When Be(Al) in orthorhombic YAl2N3 (Cmc2_1) is calculated with r2SCAN, against HSE06's band edges, the deepest defect level measured from the nearest band edge is 0.82 eV and the acceptor CTL w.r.t. VBM is 0.82 eV. When B(C) in hexagonal ordered Ge0.25Si0.75C (P6_3mc) is calculated with r2SCAN+rVV10, against HSE06's band edges, the deepest defect level measured from the nearest band edge is 0.64 eV and the dopant acceptor ionisation energy from the valence-band edge is 0.64 eV. We ran r2SCAN+rVV10, against HSE06's band edges on H(i) in monoclinic PbPtBr6 (C2/c) and found that its deepest defect level measured from the nearest band edge is 0.90 eV, its E_C − E_D is 0.90 eV and its acceptor CTL w.r.t. VBM is 1.63 eV. When Mg(Sc) in monoclinic ScI2Cl (C2/m) is calculated with r2SCAN+rVV10, against HSE06's band edges, the deepest defect level measured from the nearest band edge is 0.74 eV and the acceptor CTL w.r.t. VBM is 0.74 eV. When H(i) in trigonal Nb3TeBrCl6 (P3m1) is calculated with r2SCAN+rVV10, against HSE06's band edges, the deepest defect level measured from the nearest band edge is 0.62 eV, the E_C − E_D is 0.95 eV and the acceptor CTL w.r.t. VBM is 1.44 eV. When interstitial H in Pb3SnTe4 (P4/mmm) is calculated with r2SCAN+rVV10, against HSE06's band edges, the deepest defect level measured from the nearest band edge is 0.31 eV, the E_C − E_D is 0.31 eV, the acceptor CTL w.r.t. VBM is 0.34 eV and the E_f(H_i⁺, E_F = E_VBM) is 1.43 eV. When Sb(Te) in monoclinic Mg2ZnTe3 (Cc) is calculated with r2SCAN+rVV10, against HSE06's band edges, the deepest defect level measured from the nearest band edge is 1.07 eV, the acceptor CTL w.r.t. VBM is 1.07 eV, the classical energy barrier to non-radiative capture at the defect is 1.68 eV and the E_peak of the acceptor emission is 1.52 eV. When Co(i) in orthorhombic MoTe2O7 (Pmn2_1) is calculated with r2SCAN+rVV10, against HSE06's band edges, the deepest defect level measured from the nearest band edge is 1.54 eV.